{"formula": "monazite-type CaSO4", "sg": "P21/c", "case": "neutral oxygen vacancy defect (Vac(O)) (site 1 of 4), 24-atom cell", "xc": "DFT-HSE06", "mean outward relaxation of the nearest neighbours around the defect [angstrom]": -0.198, "maximum change in position of a host atom [angstrom]": 0.241}
{"formula": "Cs2PdH2(0 0 1) surface", "sg": "Pnnm", "case": "10.8 Å film", "xc": "DFT-r2SCAN", "computed band-gap energy [eV]": 2.0}
{"formula": "Ba4Sr8MgIn3", "sg": "I4mm", "xc": "PET-OMat-S (machine-learned potential)", "Hill shear modulus [GPa]": 9.74, "Hill-averaged Young's modulus [GPa]": 23.70, "maximum zone-centre phonon frequency ω_max of the modelled cell [1/cm]": 149.4, "alloy formation enthalpy from the P4mm parent compounds BaSr2Mg and BaSr2In [meV/atom]": 0.691, "isotropic Poisson ratio (VRH)": 0.217, "polycrystalline P-wave velocity [km s⁻¹]": 2.753}
{"formula": "Co3Pt3Ni2(1 0 0) surface", "sg": "Immm", "case": "3.6 Å film", "xc": "DFT-PBEsol", "electronic DOS in a window of about ±0.2 eV centered on the Fermi energy [states/eV per atom]": 1.535, "spin polarisation near the Fermi level [%]": -68.17, "largest on-site spin moment [Bohr magnetons]": 2.043}
{"formula": "LiYS2", "sg": "R-3m", "xc": "DFT-r2SCAN", "incompressibility [GPa]": 51}
{"formula": "PtTeCl2", "sg": "P21/m", "case": "antimony replacing platinum (Sb(Pt)), 1 in 8", "xc": "r2SCAN+rVV10", "M_tot per cell [Bohr magnetons]": 1, "largest on-site spin moment [Bohr magnetons]": 0.156}
{"formula": "ordered Zr0.2Ti0.8(0 0 1) surface", "sg": "I4/m", "case": "8.3 Å film", "xc": "PET-MAD-S 1.6 (machine-learned potential)", "surface energy σ [J/m²]": 1.7}
{"formula": "HfPd2P2", "sg": "P-3m1", "case": "neutral palladium vacancy defect (Vac(Pd)), 30-atom cell", "xc": "WC", "electronic DOS in a window of about ±0.4 eV centered on the Fermi energy [states/eV per atom]": 0.554}
{"formula": "Na2PbMnCl6", "sg": "R3", "case": "neutral chlorine interstitial (Cl(i)), 30-atom cell", "xc": "DFT-HSE06", "maximum change in position of a host atom [angstrom]": 1.298}
{"formula": "CaCu3O4", "sg": "Cmmm", "case": "sulfur replacing oxygen (S(O)), 25% S", "xc": "DFT-HSE06", "remark": "doubtful", "computed widest band gap in the vicinity of the Fermi level [eV]": 1.340, "computed energy gap between occupied and unoccupied states [eV]": 1.340, "M_tot per cell [Bohr magnetons]": 0.999, "largest on-site spin moment [Bohr magnetons]": 0.562}
{"formula": "YPt2Al", "sg": "P63/mmc", "xc": "MACE-MPA-0 (machine-learned potential)", "elastic constant C44 [GPa]": 55.27, "isotropic Poisson ratio (VRH)": 0.304, "polycrystalline P-wave velocity [km s⁻¹]": 4.136, "shear sound speed (polycrystalline) [km s⁻¹]": 2.194, "θD from the mean sound velocity [K]": 272.9}
{"formula": "CoSn2", "sg": "I4/mcm", "case": "gold replacing cobalt (Au(Co)), 1 in 8", "xc": "r2SCAN+rVV10", "ΔE_sub [eV]": 0.3}
{"formula": "Ba2SrAu3O6", "sg": "C2/m", "xc": "DFT (LDA)", "remark": "doubtful: it includes the strain energy of another functional's geometry", "formation enthalpy [eV atom⁻¹]": -1.6}
{"formula": "TaNb6In", "sg": "Pm-3", "case": "silver replacing indium (Ag(In)), 1 in 4", "xc": "DFT-r2SCAN", "electronic DOS in a window of about ±0.4 eV centered on the Fermi energy [states/eV per atom]": 1.001}
{"formula": "Sc2HfIr2", "sg": "P-3m1", "case": "neutral Hf-on-Ir antisite, 45-atom cell, from the pure elements", "xc": "PET-OMAD-S (machine-learned potential)", "defect formation enthalpy ΔHf [eV]": 4.4}
{"formula": "D019 MoIr3", "case": "cobalt replacing molybdenum (Co(Mo)), 16.7% Co", "xc": "optB88-vdW", "remark": "doubtful: the run may have ended in a false, metastable or unconverged electronic or spin state", "electronic DOS in a window of about ±0.4 eV centered on the Fermi energy [states/eV per atom]": 0.800, "M_tot per cell [Bohr magnetons]": 0.001, "largest on-site spin moment [Bohr magnetons]": 0.002}
{"formula": "LaRu2In2B", "sg": "P4/mmm", "xc": "DFT-PBEsol", "electronic DOS in a window of about ±0.4 eV centered on the Fermi energy [states/eV per atom]": 0.442}
{"formula": "Ni4Cu3Al7", "sg": "Amm2", "case": "germanium replacing aluminum (Ge(Al)) (site 2 of 7), 14.3% Ge", "xc": "GAM", "electronic DOS in a window of about ±0.4 eV centered on the Fermi energy [states/eV per atom]": 0.289}
{"formula": "Pt4AuCu(1 1 0) surface", "sg": "P4/mmm", "case": "5.9 Å film", "xc": "DFT-r2SCAN", "surface energy σ [J/m²]": 1.9}
{"formula": "BeCdSe2(1 0 0) surface", "sg": "Pmn21", "case": "9.7 Å film", "xc": "DFT-r2SCAN", "EA [eV]": 3.6}
{"formula": "SnGe11", "sg": "R3", "case": "neutral antisite germanium on the tin sublattice (Ge(Sn)), 48-atom cell", "xc": "DFT (LDA)", "electronic DOS in a window of about ±0.4 eV centered on the Fermi energy [states/eV per atom]": 0.055}
{"formula": "ordered Hf0.8Ti0.2N(0 0 1) surface", "sg": "I4/m", "case": "4.5 Å film", "xc": "DFT-r2SCAN", "surface energy σ [J/m²]": 1.6}
{"formula": "MoTlOI4", "sg": "C2", "xc": "PBEsol+SOC", "remark": "not the ground state", "magnetic moment [μB per atom]": 0.1}
{"formula": "La2Pt2Ge3", "sg": "P21/m", "case": "gallium replacing germanium (Ga(Ge)) (3-fold site), 1 in 12", "xc": "HISS", "electronic DOS in a window of about ±0.4 eV centered on the Fermi energy [states/eV per atom]": 0.304}
{"formula": "NbNiAl2", "sg": "P4/mmm", "xc": "DFT-r2SCAN", "volume [Å^3/atom]": 14}
{"formula": "Mg8Ga2SnPb", "sg": "I4/mmm", "xc": "DFT-r2SCAN", "shear sound speed (polycrystalline) [km s⁻¹]": 2.726, "θD from the mean sound velocity [K]": 311.4}
{"formula": "Ni4Cu3", "sg": "I4/mmm", "xc": "optB88-vdW", "computed band-gap energy [eV]": 0.0}
{"formula": "La2RuAgC", "sg": "P4/mmm", "case": "neutral antisite lanthanum on the ruthenium sublattice (La(Ru)), 30-atom cell", "xc": "DFT-r2SCAN", "mean outward relaxation of the nearest neighbours around the defect [angstrom]": 0.340, "maximum change in position of a host atom [angstrom]": 0.340}
{"formula": "Ta6Nb", "case": "(100) slab, about 10 Å thick ({210} on the underlying cubic axes), with Zr for the outermost Ta", "xc": "DFT-PBEsol", "E_vac − EF [eV]": 3.7}
{"formula": "ordered Mg0.25Hg0.75Te(11-20) surface", "sg": "R3m", "case": "9.2 Å film", "xc": "DFT-r2SCAN", "surface energy σ [J/m²]": 0.2}
{"formula": "Ta5Nb4Ru(1 1 0) surface", "sg": "P4/mmm", "case": "9.1 Å film", "xc": "DFT-HSE06", "computed band-gap energy [eV]": 0.0}
{"formula": "ordered GaSe0.75S0.25", "sg": "Pmc21", "case": "2D sheet, 2 layers", "xc": "rVV10", "energy of cleavage [J/m²]": 0.3}